Simulation summary

AgV5 (P4/nmm, no. 129) | r2SCAN | largest atomic moment: 1.74 μB | magnetisation: 0.00 T | size of the spin polarisation at Fermi level: 0.00 % | lead of parallel spins over the best other order: -37.4 meV per magnetic atom
SbSeBr (P321) | r²SCAN+D4 | theoretical band gap: 1.09 eV; vs expt.: SbSeBr (SbSI type, Pnma): band gap 1.84 eV
Co2OsSc12Si2Sn (P-6, no. 174) | r2SCAN | volume: 20.1 Å³/atom
C4CaHg (P6/mmm, no. 191) | r²SCAN+rVV10 | shear modulus: 72 GPa | Young's modulus: 176 GPa
Se4SnSr2 (Ama2, no. 40) | HSE06 | theoretical least direct gap: 2.89 eV | theoretical band gap with spin-orbit coupling: 2.77 eV
hexagonal Bi2Ge2Te5 (P-3m1) | HSE06 | theoretical least direct gap: 1.03 eV | theoretical band gap with spin-orbit coupling: 0.12 eV
Au2C2Ta3 (P-3m1, no. 164) | r2SCAN | density: 16.10 g/cm³ | energy above competing phases: 27 meV/atom | cohesive energy: 7.04 eV/atom | states at Fermi level: 0.54 per eV per atom
Ag23Al7F48GdK (P1, no. 1) | r2SCAN | density: 5.88 g/cm³ | energy above competing phases: 16 meV/atom | cohesive energy: 4.05 eV/atom
CsCuMgTe2 (I-4m2), Li on Mg's site | the study of a defect (r²SCAN+rVV10, against HSE06's band edges) | defect's formation energy in mid-gap, under the growth that favours it: -0.37 eV
Ga2HfS2Se2 (P-3m1, no. 164) | r2SCAN | bulk modulus: 24 GPa
Cu2SbTe2 (Pnma, no. 62), (001) face, slab: large | RPBE | adsorption energy of F by RPBE: 0.29 eV
GeMgN4W (R3, no. 146), Al_Mg | the study of a defect (r²SCAN, against HSE06's band edges, with one trapped carrier's self-interaction removed) | defect's formation energy in mid-gap, under the growth that favours it: -0.39 eV
K2NiF4-type Ca2SiO4 (I4/mmm) | HSE06 | theoretical least direct gap: 6.94 eV
Bi6C14Cs2Pb (P-6, no. 174) | r²SCAN+rVV10 | mean surface energy of the equilibrium shape: 0.41 J/m² | share of the equilibrium shape on its main form of face: 74 % | flatness of the equilibrium shape: 6.9 | elongation of the equilibrium shape: 1 | sphericity of the equilibrium shape: 0.55 | formation energy of a 5 nm particle: 0.080 eV per atom
Sr3PtBi2 (Pnma) | r²SCAN+rVV10 | shear modulus: 23 GPa | Young's modulus: 57 GPa
GaLi7Nb2O10 (P-1, no. 2) | r2SCAN | electron self-trapping energy: 0.98 eV | depth of the self-trapped electron's level: 2.30 eV | depth of the level of an electron self-trapped on Nb: 2.30 eV
Ni5Sb4O15 (P-3) | HSE06 | theoretical least direct gap: 1.45 eV | density: 6.69 g/cm³ | energy above competing phases: 57 meV/atom
O6P2Rh (C2/c, no. 15) | r2SCAN | net magnetic moment: 0.00 μB/atom
Cl2O3Si2 (C2, no. 5) | r²SCAN+rVV10 | density: 2.08 g/cm³ | cohesive energy: 5.45 eV/atom
KSr4P2I3 (R-3m) | r2SCAN | formation energy: -1.68 eV/atom
Rb4Co2W2N7 (P-1) | r2SCAN | largest atomic moment: 2.36 μB | magnetisation: 0.04 T | lead of parallel spins over the best other order: -97 meV per magnetic atom
NaMo2O5 (C2/m) | r²SCANh | net magnetic moment: 0.00 μB/atom
B2BeN3NdO (P31c, no. 159) | TASK (remark: 4f levels left out) | theoretical excess of the least direct gap over the band gap in TASK: 0.10 eV
CrGeS3SeTl (P21/m, no. 11) | HSE06 | theoretical least direct gap: 0.98 eV